Calculated properties

RbAg3Mg4Sb4 in I4mm
functional: PBEsol
remark: doubtful: the cell and its end members may not have kept one structure
formation energy referenced to the P4/nmm phases of RbMgSb and AgMgSb: 92.56 meV atom⁻¹